Calculated properties

Q: What does DFT (r2SCAN) give for Al2PtRu (space group P4/mmm)?
A: The lattice constant a is 4.181 Å, the lattice constant c is 3.112 Å, the density is 10.69 g/cm³, the mean distance to the nearest neighbour is 2.606 Å and the mean distance from Pt to its 8 nearest neighbours is 2.606 Å.